With r²SCAN molecular dynamics, we obtain for the recoil ejection of Hf(NH3) from the surface of aminated monoclinic HfO2(001), with 3.8 bridging NH2 and 3.8 bridging OH per nm², then modified (added HF: 0.9 per nm²) (outward normal recoil of the entire Hf(NH3) group, E = 19.27 eV (5 Hf-O + 1 Hf-F bonds to the substrate, Hf depth 2.72 Å from the topmost atom), 1.06 nm² lateral cell, 0 K, 1 trajectory, ejected fragment = kicked atoms + ligands carried along − any that split off) (remark: may be off, as the trajectory didn't conserve energy well) a rise of the departing fragment (at 11.8 fs) of 0.51 Å, a rise of the departing fragment (at 25.3 fs) of 1.04 Å, a rise of the departing fragment (at 38.8 fs) of 1.52 Å, a rise of the departing fragment (at 55.3 fs) of 2.03 Å, a rise of the departing fragment (at 74.8 fs) of 2.52 Å and a rise of the departing fragment (at 98.8 fs) of 3.00 Å. With r²SCAN molecular dynamics, we obtain for the recoil ejection of Al from the surface of surface obtained by adding 29.0 H atoms per nm² to bare Al(111) (kick along the outward normal to the Al atom, which has 6 Al-H and 1 Al-Al bonds to the surface and lies 1.93 Å below the highest atom, 0.83 nm² cell at 0 K, one trajectory after a recoil of 6.317 eV, the departing fragment being the kicked atoms with any ligands that hung on them, less any that have broken away) a rise of the departing fragment (at 87.12 fs) of 3.52 Å, a rise of the departing fragment (at 118.08 fs) of 4.01 Å and a rise of the departing fragment (at 161.26 fs) of 4.51 Å. With r²SCAN molecular dynamics, we obtain for the recoil ejection of MoH from the surface of surface obtained by adding 7.2 H atoms per nm² to bare Mo(110) (whole MoH group kicked away from the surface along its normal, ligands shared with neighbours included, 10 Mo-Mo, 1 Mo-H and 2 H-Mo surface bonds, Mo 1.11 Å below the topmost atom, 0.84 nm² slab cell at 0 K, single trajectory, 8.089 eV recoil, fragment = kicked atoms and clinging ligands, less whatever has broken away) a rise of the departing fragment (at 13.99 fs) of 0.54 Å, a rise of the departing fragment (at 27.19 fs) of 1.01 Å, a rise of the departing fragment (at 42.59 fs) of 1.51 Å, a rise of the departing fragment (at 60.13 fs) of 2.01 Å, a rise of the departing fragment (at 82.13 fs) of 2.52 Å and a rise of the departing fragment (at 110.73 fs) of 3.03 Å. Calculations on the recoil ejection of SiF from the surface of reconstructed amorphous SiO2 with F (23.14 eV recoil of SiF as a whole along the outward surface normal, 3 Si-O bonds to the surface, Si 1.22 Å below the highest atom, 1.45 nm² cell, 0 K, single trajectory, departing fragment = kicked atoms plus any ligands still attached, minus any atoms that broke away) with r²SCAN molecular dynamics (remark: a learned potential made the glass) yield a rise of the departing fragment (at 72.21 fs) of 3.53 Å, a rise of the departing fragment (at 102.9 fs) of 4.03 Å and a rise of the departing fragment (at 136.59 fs) of 4.50 Å.